Calculations on B solute at the Σ11 (332)/[1-10] symmetrical tilt grain boundary of bcc Mo (solute in its most stable interstitial site, area per solute 0.93 nm²) with r²SCAN (remark: this method missed its lab check) yield a segregation energy from an interstitial site in bulk Mo (negative if bound) of -2.35 eV.
Calculations on H segregant at the Ti-terminated Mo(110)/TiN(111) coincidence interface (one solute per 0.98 nm² of interface, lattice-matched at 14:13 surface cells with a 0.8° twist, mismatch strain of 0.2% and -2.7% taken up by TiN) with RPBE (remark: not checked against measurements; an idealized interface, with no sites tried inside the TiN) yield a segregation energy from an interstitial site in bulk Mo (negative if bound) (most stable site) of -0.97 eV.